1. wurtzite GaN in P63mc, Pb on Ga's site, charge -1, no free-carrier scattering, 1e20 defects/cm³, averaged over directions: r2SCAN + T-matrix and Boltzmann transport (remark: this method missed its lab check on dopants that give free carriers; the defect's scattering is probably a little low) lattice thermal conductivity κL at 300 K including only the force-constant perturbation of the defect 103 W/m·K
2. one additional He atom incorporated in an amorphous Ta₂N matrix, in one cell, at the most stable site, with nearby atoms Ta 2.20, N 2.23, N 2.40, N 2.49, Ta 2.78 Å away, without zero-point energy: PBEsol on rescaled r2SCAN geometries (remark: not checked against measurements; a learned potential made the glass) E_sol per atom at the most stable site, He gas reference 1.39 eV
3. SiH₃N(CH₃)₂ adsorbed on Si-terminated MnP-type RhSi(011) (axes b < a < c) precovered with 7.6 Cl per nm², 1.58 nm² of surface per periodic cell: rev-vdW-DF2 (remark: the layer rearranges into a higher form than its reference, and a lower one may exist) d(N_ads–Si_surf), shortest 1.93 angstrom, d(Si_ads–Rh_surf), shortest 2.44 angstrom, shortest Si(adsorbate)–Si(surface) bond length 2.90 angstrom, d(H_ads–Rh_surf), shortest 1.69 angstrom, C-N bond length of the adsorbed species 1.50 angstrom, N-Si bond length of the adsorbed species 1.89 angstrom
4. Si4O5N2 on Si(001), N atom (bonded to 3 Si at 1.72 to 1.77 Å; 3.3 Å from the defect's centre; 4.0 Å into the amorphous Si4O5N2 from the interface) at an N dangling bond (backed by two Si) with S in place of the N (charge 0; 4.0 Å into the amorphous Si4O5N2 from the interface) in a stack: PBEsol ΔSCF on HSE06 geometries (remark: atoms' shifts narrowly missed their lab check; one small model of the interface) ΔBE(N 1s) vs. the interior mean of defect-free amorphous Si₄O₅N₂ -0.01 eV, initial-state N 1s CLS vs. the mean line of the defect-free a-Si₄O₅N₂ interior 0.24 eV, ΔBE(N 1s), final-state component, w.r.t. avg. BE inside defect-free a-Si₄O₅N₂ -0.25 eV
5. Si(110), with one H on each top Si atom, etch step (*Si)Si(OH)3 + HF(g) → *SiH + SiF(OH)3(g) (HF breaking the last Si-Si back bond; once the site has reacted with 2 H2O), 1.25 nm² cell: HSE06-D3(BJ)//r2SCAN+rVV10 with a ωB97M-V cluster correction (remark: r2SCAN+rVV10 missed its lab check on barriers; may include the relief of strain in an etched pit) Ea,rev (from adsorbed products) 4.50 eV
6. C in Fd-3m, Be on C's site next to a vacancy of C, charge -1, spin 1/2, about Cs symmetry, nucleus: C with 4 C at 1.51 to 1.55 Å, 1.51 Å from the atom with the most spin: PBEsol on HSE06 geometries carbon-13 contact hyperfine coupling -12.5 MHz, axial component b of the carbon-13 hyperfine tensor (A∥ = a + 2b) 1.02 MHz, Voronoi atomic spin population ρ 0.002 electrons
7. amorphous In-Ga-Zn-O (In:Ga:Zn = 5:1:6), Zn atom (neighbours O at 1.97, 1.98 and 1.98 Å; H at 1.59 Å; nearest metal Zn at 2.84 Å; 1.59 Å from the defect) at an O vacancy with one H 2.5 Å away (charge -1; as H on metal; the missing O was bonded to 2 In and 2 Zn; the metals nearest to the vacant site are In at 1.6 Å, In at 1.9 Å, In at 2.5 Å, Zn at 2.5 Å and Zn at 2.8 Å): r2SCAN ΔSCF (remark: not checked against measurements; a learned potential made the glass; it may ionize in a larger cell; metals trap two of the electrons, and in HSE06 such forms are almost never as stable as charge +1; includes a lasting rearrangement of the glass; without the cell's charged background, about 0.2 eV higher per unit of positive charge) Zn 2p BE shift vs. mean Zn BE of the defect-free film -0.06 eV
8. beta-Si3N4 in P63/m, Ge on Si's site next to P on Si's site, net spin 0 μB at charge +1 and 1 μB at charge 0: HISS (remark: one charge is never the lowest (negative U); such values missed their lab check) lattice relaxation energy in charge state +1, starting from the relaxed structure of charge state 0 1.71 eV, dimensionless Huang–Rhys coupling constant S for the defect relaxing in charge state +1 from its charge 0 geometry 33, ħω_eff, charge state q = +1, along the +1/0 configuration coordinate 47 meV, lattice relaxation energy in charge state 0, starting from the relaxed structure of charge state +1 1.19 eV, dimensionless Huang–Rhys coupling constant S for the defect relaxing in charge state 0 from its charge +1 geometry 24, ħω_eff, charge state q = 0, along the +1/0 configuration coordinate 44 meV
9. a Ga dangling bond (backed by three N) near the interface of Si3N4 on the polar faces of GaN, 0.6 Å into the GaN from interface 1, the Ga face, (0001), of GaN against Si3N4, total charge 0, reaction: Ga• + H2 → Ga-H + H: LC-ωPBE (remark: one path at one site in one model; an end point may not be fully relaxed; not checked against measurements) E(separated products) − E(separated reactants) 0.89 eV
10. gas-phase OA reaction Rh(C₂H₄)(acac) + PH₃ ⟶ RhH(C₂H₄)(acac)(PH₂), acac: acetylacetonate: collision theory for hard spheres 5 Å across (remark: not checked against measurements; no saddle was found, and the real rate may be far lower; may be far slower at low pressure) log10 of the upper-bound bimolecular rate constant in cm³/(molecule·s) at 100 °C (high-pressure limit) -9.4, log10 of the upper-bound bimolecular rate constant in cm³/(molecule·s) at 200 °C (high-pressure limit) -9.3, log10 of the upper-bound bimolecular rate constant in cm³/(molecule·s) at 300 °C (high-pressure limit) -9.3, log10 of the upper-bound bimolecular rate constant in cm³/(molecule·s) at 400 °C (high-pressure limit) -9.3
11. alpha-alumina, pair made of carbon on the aluminum site and magnesium on the aluminum site, charge -1, spin 1/2, about C1 symmetry, nucleus: O with 1 C at 1.37 Å, 1 Mg at 2.01 Å and 2 Al at 2.08 to 2.12 Å, 1.37 Å from the atom with the most spin: PBEsol on HSE06 geometries ¹⁷O Fermi contact term -21.9 MHz, electron–nuclear dipolar coupling constant T for ¹⁷O (A∥ = A_iso + 2T) -12.1 MHz, CQ(¹⁷O) -8.91 MHz, Voronoi atomic spin population ρ 0.069 electrons
12. Pca2₁ ZrO₂ with 6.25% Ga on cation sites, compensated by vacancies on 1.56% of O sites, εxx = εyy = 0% referred to the polar phase's (001) plane, this phase's own lowest-energy orientation, one SQS realization, Zr₃₀Ga₂O₆₃: PBEsol (remark: not checked against measurements) shortest edge length of the pseudo-cubic unit cell 5.041 angstrom, intermediate pseudo-cubic cell parameter 5.067 angstrom, pseudocubic long-axis length 5.247 angstrom
13. amorphous In-Ga-Zn oxide (In:Ga:Zn = 1:3:2), metal atom (of those within 4 Å) whose 1s level changes most at an O vacancy (charge +2): LAK ΔSCF on r2SCAN geometries (remark: not checked against measurements; a learned potential made the glass; some sites include a lasting rearrangement of the glass) Ga 2p ΔBE spread (1σ over the 14 selected sites that are Ga) 0.22 eV, In 3d ΔBE spread (1σ over the 6 selected sites that are In) 0.45 eV, Zn 2p ΔBE spread (1σ over the 13 selected sites that are Zn) 0.55 eV
14. Sc substituting for one Ru atom at a depth of 2.2 Å in Ru/Si-terminated RuSi(110) (CsCl structure): BEEF-vdW on rescaled rev-vdW-DF2 geometries (remark: the same calculation in rev-vdW-DF2 missed its lab check on pure metals) Sc_Ru defect formation energy with chemical potentials from solid Sc and solid Ru 0.74 eV, energy of segregation from the corresponding site 4.2 Å deep to this site (negative if favorable) -0.61 eV
15. aqueous oxidation of the Si-Si bond of SiF3-SiH2CH3 (a cluster model of carbon-doped silicon) by H2O2, multistep oxidation in 1 M etchant with 3 extra explicit solvent waters: DLPNO-CCSD(T)/CBS//B3LYP-D4 plus ωB97M-V/SMD solvation (remark: this method missed its lab check; in ωB97M-V/SMD it lies below a neighboring minimum, so is no barrier from that side) relative Gibbs energy of TS1 (Si-O bond forming and H transfer, 25 °C, separated reactants taken as zero) 49.5 kJ mol⁻¹
16. MoN in Pnma, C trapped at a vacancy of N, C next to 6 Mo, including the vacancy's formation, C taken from diamond, removed N referred to the pure element: RPBE on rescaled r2SCAN geometries (remark: not checked against measurements; the defect's cell may have distorted, which slightly raises its energy) solution energy without ZPE correction 0.46 eV